DFT results

formula  case  functional  remark  result
CrF3(01-12) at its fivefold site  top Cr atom (originally bonded to 5 F) carrying 1 Cl (the surface has 1 F fewer), 1.27 nm² cell  r2SCAN+rVV10  a state may be metastable  Bader charge of the Cr atom 2.02 e; outward displacement of the Cr atom 0.07 Å; length of the Cr atom's shortest bond to the surface 1.89 Å; number of the Cr atom's remaining bonds to the surface 5
orthorhombic ZrPbO3  Cr(Pb) center, 4-fold oxygen-coordinated 4g site, mean bond distance 2.50 Å  DFT (r2SCAN)  -  Bader charge of the Cr atom (defect charge +4) 2.19 e; Bader charge of the Cr atom (defect charge +3) 2.10 e; Bader charge of the Cr atom (defect charge +1) 1.79 e; Bader charge of the Cr atom (defect charge 0) 1.38 e; Bader charge of the Cr atom (defect charge -2) 1.30 e